First-principles data

SrBaH<sub>4</sub> in P4/mmm
functional: r2SCAN
volume per atom: 18.9 Å³/atom

Ag<sub>3</sub>Pt<sub>4</sub> in Cm
functional: r2SCAN
volume per atom: 16.0 Å³/atom

Bi<sub>2</sub>YO<sub>4</sub>Se in P4/mmm
functional: r2SCAN
enthalpy of formation: -1.91 eV/atom

AuNiSi<sub>2</sub> in P-3m1
functional: r2SCAN
minimum Ni–Si interatomic distance: 2.30 Å
minimum Ni–Au interatomic distance: 2.54 Å

Pt3V2S8 in Pbam
functional: r²SCAN with spin–orbit coupling
VB spin splitting: 0.00 meV
linear-in-k valence-band spin-splitting parameter: 0.00 eV Å
conduction band spin-splitting energy: 0.00 meV
spin-splitting parameter α of the conduction band: 0.00 eV Å

Al<sub>2</sub>Bi<sub>2</sub>CaO<sub>7</sub> in R32
functional: r2SCAN
minimum Al–O interatomic distance: 1.75 Å
minimum Bi–O interatomic distance: 2.08 Å
minimum Ca–O interatomic distance: 2.43 Å

α-CsPbI3 in Pm-3m
functional: r²SCAN shifted to the HSE06 gap with spin–orbit coupling
long-wavelength refractive index: 2.58
electronic part of the relative permittivity (ε<sub>el</sub>): 6.65
n(589 nm): 2.69
E<sub>onset</sub> (direct absorption, α = 1/μm): 0.76 eV
calculated absorption threshold measured from the band-gap energy: 0.31 eV
E<sub>onset</sub> (direct absorption, α = 10/μm): 1.79 eV
observed: CsPbI3 (phase not stated): refractive index 2.46 (at 435 nm)

Pt<sub>6</sub>CoMn in P4/mmm
functional: r2SCAN
calculated bandgap: 0.00 eV

Ni<sub>3</sub>SrGe<sub>2</sub> in C2/m
functional: r2SCAN
average Bader volume of Sr: 18.6 Å^3
average Bader volume of Ni: 13.6 Å^3
average Bader volume of Ge: 19.8 Å^3

AlIrTiMg in F-43m
functional: HSE06
calculated direct band gap: 1.82 eV
calculated E<sub>g</sub>^SOC: 1.55 eV
calculated lowest direct bandgap including spin-orbit interaction: 1.75 eV

NpAgYS<sub>4</sub> in Imma
functional: HSE06
calculated bandgap: 2.39 eV

KLi2AgI4 in I-42m
functional: r²SCAN shifted to the HSE06 gap with spin–orbit coupling
E<sub>onset</sub> (direct absorption, α = 1/μm): 4.07 eV
calculated absorption threshold measured from the band-gap energy: 0.02 eV
E<sub>onset</sub> (direct absorption, α = 10/μm): 4.92 eV
optical absorption coefficient for vertical transitions at a wavelength of 589 nm: 0.00 per μm
ideal solar cell efficiency for a 0.5 μm thick absorber with direct absorption only: 0.0 %

CuScY<sub>2</sub> in Pnma
functional: r2SCAN
V<sub>zz</sub> at the Y nucleus: -5.56 ×10²¹ V/m²
yttrium electric field gradient (EFG) asymmetry parameter: 0.30
V<sub>zz</sub> at the Sc nucleus: -1.91 ×10²¹ V/m²
scandium electric field gradient (EFG) asymmetry parameter: 0.70
Sc NQCC (absolute value): 10.2 MHz
frequency of the uppermost Sc NQR line: 2.06 MHz

GaInSrF<sub>6</sub> in P312
functional: r²SCAN shifted to the HSE06 gap
long-wavelength refractive index: 1.57
electronic part of the relative permittivity (ε<sub>el</sub>): 2.47
n(589 nm): 1.60
optical anisotropy Δn in the long-wavelength limit: 0.016
birefringence at 589 nm: 0.017
Abbe number: 25

MnBa<sub>2</sub>SbSe<sub>5</sub> in Cmc2<sub>1</sub>
functional: r²SCAN+rVV10
volume per atom: 29.0 Å³/atom

C14H8Cd3N10S6 in P-1
functional: r²SCAN+rVV10
effective mass of holes at 12° to the ac-plane normal: 6.1 m0
m<sub>h</sub> at 10° to [100]: 22 m0

tetragonal RbK2ZnCl5 in I4/mcm
functional: r²SCAN+rVV10
minimum Zn–Cl interatomic distance: 2.25 Å
minimum K–Cl interatomic distance: 3.08 Å
minimum Rb–Cl interatomic distance: 3.47 Å

Cu5Ag4 in I4/mmm
functional: r2SCAN
DOS at E<sub>F</sub>: 0.29 per eV per atom

Sr2InGa3 in Fmmm
functional: r2SCAN
absorptive part of the interband relative permittivity at 0.5 eV: 15
absorptive part of the interband relative permittivity at 0.75 eV: 19
absorptive part of the interband relative permittivity at 1 eV: 17
absorptive part of the interband relative permittivity at 1.25 eV: 11
absorptive part of the interband relative permittivity at 1.5 eV: 15
absorptive part of the interband relative permittivity at 2 eV: 15

K<sub>3</sub>NdP<sub>2</sub>O<sub>8</sub> in P2<sub>1</sub>/m
functional: r2SCAN
volume per atom: 14.3 Å³/atom

Ba<sub>2</sub>PuO<sub>10</sub>As<sub>2</sub> in C2/m
functional: r2SCAN
electron DOS effective mass: 11 m0
effective density of states in the conduction band at 300 K: 9.1e+20 cm⁻³
energy separation to the next conduction band of the same spin: 0.03 eV
separation between the spin-up and spin-down conduction band minima: 0.31 eV
hole effective mass: 7.0 m0
valence band DOS mass: 5.5 m0

Ce<sub>2</sub>NSCl<sub>2</sub> in Pmc2<sub>1</sub>
functional: HSE06
calculated direct band gap: 0.42 eV

Ag<sub>2</sub>CaP<sub>4</sub>O<sub>12</sub> in P4/nbm
functional: r2SCAN
elastic shear modulus: 30.8 GPa
Young's modulus of elasticity: 82.2 GPa
Poisson's ratio: 0.33
density: 3.93 g/cc
bulk modulus: 82.9 GPa
universal anisotropy: 0.64

Li4Sc3PuS8 in R-3m
functional: r2SCAN
Pu spin moment magnitude (with SOC): 4.43 μ_B
total spin magnetic moment with spin-orbit coupling: 4.85 μB per formula unit